Computed values

formula  space group  case  functional  remark  highest-frequency Γ mode without LO–TO splitting [cm^-1]
NH4At  Imm2  -  r²SCAN+D3(BJ)  without LO-TO splitting  3418
LiCa2AgI6  R3  -  r²SCAN+D4  without LO-TO splitting  210
Na2YBiTe3Se  Pm  +2% equibiaxial strain in (010), other strain components zero  r2SCAN  without LO-TO splitting  179
Sc3Ni2Hg  P4/mmm  at the lattice parameters of Sc3Ni2Zn  SevenNet-l3i5 (machine-learned potential)  without LO-TO splitting  276
NaSrGaF6  P312  -  optB88-vdW  without LO-TO splitting  498
Bi4P2S3  P-3m1  at the lattice parameters of Bi4As2S3  HSE06+D3  without LO-TO splitting  276
Zr4GeSi  I422  (100) plane strained biaxially by -1.5%  HISS  without LO-TO splitting  342
Mg2Zn5S7  R3m  -  MACE-MPA-0 (machine-learned potential)  without LO-TO splitting  365
1T-SiTe2  P-3m1  (0001) plane strained biaxially by +2.4%  rVV10  without LO-TO splitting  285
Cd3ZnS4  Amm2  -  r2SCAN  without LO-TO splitting  309
LaGaIn2O6  R-3  -  HSE06  without LO-TO splitting  602
BaPtIn5  P4/mmm  -  PBEsol  without LO-TO splitting  154